{"compound": "F on O's site in amorphous In-Ga-Zn oxide (In:Ga:Zn = 1:1:2)", "system": "charge -1, as a fluoride ion, with two electrons trapped near it, with F bonded to Zn at 2.03 Å, Ga at 2.13 Å", "method": "r2SCAN", "remark": "a learned potential made the glass; in a larger cell the conduction band may take its electrons", "highest harmonic wavenumber of the defect's atoms, with the host held [cm-1]": 306, "Bader charge of that F [e]": -0.83}